Crystal  Symmetry  System  Method  Remark  Result
rearranged form of bare monoclinic HfO2(001), after adsorbing 17.1 HF per nm²  -  reaction HF(g) → HF(surface, split or whole), 1.05 nm² cell  HSE06//r2SCAN+rVV10  not checked against measurements; a rebuilt layer, which a real surface needn't reach  mean reaction energy (from zero up to this coverage) -1.29 eV; mean reaction energy (from 11.4 per nm² up to this coverage) -0.88 eV
amorphous InGaO_x (In/Ga = 3/1)  -  O atom (neighbours Ga at 1.89 Å (which has 5 O), In at 2.16 Å (5 O), In at 2.22 Å (6 O), In at 2.25 Å (5 O); 3.89 Å from the defect) at an O vacancy (charge +2; the missing O was bonded to 1 In and 2 Ga; nearest metals Ga at 2.1 Å, In at 2.3 Å, Ga at 2.8 Å, In at 3.4 Å and Ga at 3.4 Å)  HSE06 ΔSCF on r2SCAN geometries  not checked against measurements; a learned potential made the glass; includes a lasting rearrangement of the glass; without the cell's charged background, about 0.2 eV higher per unit of positive charge  core-level O 1s binding-energy shift (relative to its element's mean in the defect-free film) 0.23 eV
4H-SiC (11-20) surface with the remaining sites H-covered  -  reaction NH2* → NH* + H* (decomposition of an adsorbed fragment; the group's H moves to a surface C atom that is bonded to its site) at two bonded surface atoms (Si-NH2 and bare C), 1.07 nm² cell  RPBE//r2SCAN+rVV10  not checked against measurements  reaction energy 0.41 eV
Zn/V co-substituted AlN in the layered hexagonal phase, kept flat, with cation-site fractions of 16.7% and 8.33%, respectively  -  stress-free, one quasi-random Al36Zn8V4N48 cell  r2SCAN+rVV10  not checked against measurements; a structure wasn't relaxed in its final electronic state; a structure has almost no gap, so the k-mesh may be too coarse  energy relative to the wurtzite phase 222.4 meV per formula unit
clean Mo(110) surface after uptake of 7.2 F atoms/nm²  -  removal of one surface atom as MoF4(g), 0.84 nm² cell  r2SCAN+rVV10  not checked against measurements; an upper bound  removal energy (at the easiest site found, with any ligands taken from the surface) 7.93 eV
RuTi  Pm-3m  -  r²SCAN  -  bulk modulus 229 GPa
perovskite SrTiO3 with 1 Ti replaced by Si in a supercell of 8 formula units  -  stress-free, space group R-3, pseudocubic axes a ≤ b ≤ c  DFT-LDA  the same calculation in PBEsol on the r2SCAN+rVV10 structure missed its lab check  optical permittivity along a 6.05; optical permittivity along b 6.05; optical permittivity along c 6.05
SiHN(CH3)2* ⟶ SiN(CH3)2* + H* at the Si-terminated (011) facet of RhSi (MnP structure type, lattice constants b < a < c)  -  -  r2SCAN+rVV10//rev-vdW-DF2  the same calculation in rev-vdW-DF2 missed its lab check  activation barrier from the adsorbed reactant 0.80 eV
elementary step CH2C(O)CHCC* + * → CCCHCO* + CH2* on Co(0001)  -  -  r2SCAN+rVV10//rev-vdW-DF2  the same calculation in rev-vdW-DF2 missed its lab check  activation barrier from the adsorbed reactant 0.66 eV
Al1 Mo3  Pm-3n  substitutional Al on the Mo sublattice paired with a single Mo vacancy  r²SCAN  this method missed its lab check on diffusion in compounds  effective formation energy (stoichiometric crystal at 300 °C) 3.95 eV
gas-phase DEA channel SnCl2(C2H4) + e⁻ → SnCl2⁻ + C2H4  -  -  CCSD(T)//ωB97X-D3(BJ)  not checked against measurements  thermochemical threshold energy at 0 K -1.28 eV
low quartz (SiO2)  -  chromium-for-silicon substitution (Cr(Si)), with the pure elements as reservoirs  rev-vdW-DF2 with HSE06 band edges  not checked against measurements  formation energy with Fermi level in mid gap 3.70 eV; most stable charge with Fermi level in mid gap 0.00 e